Crystal, Space group, Method, Remark, Electron effective mass [m₀]
ordered Mg₀.₂₅Zn₀.₇₅Se, P4̄3m, rVV10, -, 0.11
SrZrF6, Fm-3m, DFT (PBEsol), doubtful, 3.11